Calculated properties

DFT-PBEsol predicts that the (001) facet of γ-TaNO (19.2 Å thin film) has a conduction band minimum below the vacuum level of 4.4 eV.
DFT-PBEsol gives the (11-20) surface of Hg2STe (space group P3m1) (6.6 Å film) a conduction band minimum below the vacuum level of 4.3 eV.